{"formula": "diamond (C)", "case": "nitrogen on a lattice site (NC), charge -1", "xc": "PBEsol", "remark": "from a small supercell, whose images affect the defect strongly", "N–C distance to the 3 nearest C neighbors [Å]": 1.44, "N–C bond-stretching force constant (3 nearest C neighbours) [eV/Å²]": 18.3, "separation between nitrogen and its 4th closest neighboring carbon atom [Å]": 2.16, "k_stretch(N–C) for the 4th nearest C [eV/Å²]": 11.4}